Simulation summary

Formula  Case  Functional  Remark  Result
hydroxylated monoclinic ZrO2(-111), with 4.5 bridging OH per nm²  surface Zr atom (bonded to 6 O, and to N of the adsorbate; 1.3 Å below the adsorbate-free surface's top heavy atom) beside intact adsorbed BuNH2, coverage 0.75 per nm²  PBEsol ΔSCF on r²SCAN+rVV10 geometries  its lab check passed, but had no case like this; its calibration, in a metal, may not carry over; a bond of the surface opens; less sure for a transition metal in a compound  BE(Zr 3d5/2) relative to E_vac of the surface prior to adsorption (single-line experimental calibration) 185.96 eV
Ru(0001) with one fcc-bound H atom per top-layer Ru atom  intact adsorbed AlMe2(OiPr), coverage 0.99 per nm²  r²SCAN on r²SCAN+rVV10 geometries  at best metastable, as a reacted form is lower  work function Φ of the adsorbate/substrate system 4.94 eV
near-interfacial O vacancy in the Al2O3/InP(001) heterostructure (In-terminated substrate)  0.1 Å into the amorphous Al2O3 from interface 1, the upper cation-terminated (001) face of InP against Al2O3, at a site bonded to 1 Al + 2 In  HSE06  one site in one model  total spin magnetisation in charge state +2 0.00 μ_B; shortest Al-In distance across the vacancy in charge state +2 4.02 Å
amorphous In-Zn mixed oxide with a molar In-to-Zn ratio of 1:2  12 O atoms (those within 4 Å of the defect) at an O vacancy (charge +2; the missing O was bonded to 1 In and 3 Zn; nearest metals Zn at 2.5 Å, In at 2.8 Å, Zn at 2.9 Å, Zn at 3.0 Å and Zn at 3.1 Å)  r2SCAN  not checked against measurements; a learned potential made the glass; without the cell's charged background, about 0.2 eV higher per unit of positive charge  average O 1s XPS binding-energy shift (initial-state approximation, referenced to the same atoms without the defect) 0.12 eV
rhombohedral BaO3Ti  Rh substitutional on Ba  DD-RSH-CAM  less sure for a partly filled d or f shell  (1−/0) charge transition level above the VBM 3.52 eV; (1−/0) charge transition level below the CBM 1.67 eV
aqueous cleavage of the Si-Si bond of SiF3-SiH2CH3 (a cluster model of carbon-doped silicon) by water  3 further explicit waters, in pure water, a second alternative to the lowest path found, associative path  PBE0-D3(BJ)/SMD//B3LYP-D4  this method missed its lab check; a structure keeps a stray imaginary mode  Δ‡G at 25 °C (greatest increase from the reactants or any preceding local minimum) 132.3 kJ mol⁻¹
SiO2 etching in water (cluster Si(OH)F2-OSi(OH)3, Si-O bond broken by 2 HF)  3 further explicit waters, etchant at 1 mol/L, its parts already together, an alternative to the lowest path found, associative path  ωB97M-V/SMD//B3LYP-D4  this method missed its lab check  Δ‡G at 25 °C (greatest increase from the reactants or any preceding local minimum) 34.7 kJ mol⁻¹
F at the Σ9 (221)[1-10] symmetric tilt grain boundary in fcc Ir  substituting for Ir, 1.13 solute atoms per nm²  r2SCAN  -  minimum F-Ir distance 2.01 Å; Bader partial charge on the F solute -0.66 e; increase in normal expansion over the pure, solute-free grain boundary -0.03 Å